Calculated properties

With PBEsol, we obtain for ZnGa2Po4 (I-42m) a formation energy of -0.13 eV per atom.

Calculations on Rb2Cd2SSe2 (C2/m) with PET-OMAD-S+D3(BJ) (machine-learned potential) yield a bulk modulus of 27 GPa.